Simulation summary

* SiZr3SnO10 (R3m): SCAN+rVV10 calculated direct gap E_g,dir 2.610 eV